Simulation summary

1. diffusion of the interstitial Cu along the Σ3 (111)[1-10] symmetric tilt grain boundary in rock-salt TiN: DFT (PBEsol) (remark: not checked against measurements) segregation energy from the same defect in bulk TiN (negative if bound) -0.11 eV